Calculated properties

r²SCAN+SOC gives YZrAs2 (space group C2/m, No. 12) a mean density of states in a window of roughly ±0.4 eV centred on EF of 0.396 states/eV per atom.
DFT (PBEsol) predicts that In2TaNbO8 (space group P2, No. 3) (+1.5% biaxial strain in the (010) plane, other dimensions held) (remark: without LO-TO splitting) has a highest optical phonon frequency at Γ of 769 cm-1.
hybrid DFT (HSE06) gives MnCoPtAl (space group F-43m, No. 216) a total magnetic moment per atom of 1.31 μB/atom.
r²SCAN+rVV10 gives V2Ni (space group Fmmm, No. 69) a mean density of states in a window of roughly ±0.2 eV centred on EF of 0.960 states/eV per atom and an avg. Fermi velocity vF of 3.474 10⁵ m/s.
DFT (PBEsol) gives face-centered tetragonal In (+1.5% biaxial strain in the (100) plane) (remark: doubtful) a strain energy per atom of 3.288 meV/atom.
DFT (r2SCAN) predicts that Cs4AuBr3 (space group Cmmm, No. 65) has a lattice parameter along the a axis of 10.35 Å, a unit-cell edge length b of 14.62 Å, a c-axis length of 5.162 Å, a calculated density of 4.118 g/cm^3, a mean nearest-neighbour (NN) spacing of 3.653 Å and an average bond length from Cs to its 6 closest atoms of 3.654 Å.
DFT (PBEsol) predicts that Zr4Ta (space group P-1, No. 2) has a lattice parameter along the a axis of 3.454 Å, a unit-cell edge length b of 5.781 Å, a c-axis length of 5.784 Å, a calculated density of 8.608 g/cm^3, a mean nearest-neighbour (NN) spacing of 2.904 Å and an average bond length from Ta to its 8 closest atoms of 2.907 Å.
DFT (PBEsol) gives In5Ga3Sb8 (space group R3m, No. 160) (remark: metallic, and in good metals electrons carry most of the heat; the lattice part leaves out scattering by electrons, so may be too high) a frequency of the lowest Γ-point optical mode (negative values denote imaginary frequencies) of 18.72 cm-1, an average κL at 300 K of 7.849 W m⁻¹ K⁻¹, a lattice thermal conductivity κ⊥ (normal to c) at 300 K of 8.486 W m⁻¹ K⁻¹, a lattice thermal conductivity κL along c at 300 K of 6.575 W m⁻¹ K⁻¹ and a lattice thermal conductivity (κxx + κyy + κzz)/3 at 300 K with one isotope per element of 7.900 W m⁻¹ K⁻¹.
DFT (PBEsol) gives GeSi7 (space group P-4m2, No. 115) (+1.5% biaxial strain in the (001) plane) an atomic volume of 20.7 Å³ per atom.
DFT (r2SCAN) gives MoGaB4 (space group P6/mmm) a ρλ product along [001] of 8.952 10⁻¹⁶ Ω m².
hybrid DFT (HSE06) gives ZnCuAg4 (space group C2/m, No. 12) (remark: without LO-TO splitting) a highest optical phonon frequency at Γ of 177 cm-1.
DFT (PBEsol) gives Ra2Mg4Se3S3 (space group C2, No. 5) a harmonic average of the effective mass of holes over crystal directions of 0.400 m_e, a Hill-averaged shear modulus GH of 28.14 GPa, a modulus of elasticity (Hill average) of 71.51 GPa, a maximum zone-centre phonon frequency ω_max of the modelled cell of 309.6 cm-1, an excess enthalpy over a mechanical mixture of Immm RaMg2S3 and Immm RaMg2Se3 of -0.800 meV/atom and a VRH Poisson's ratio of 0.271.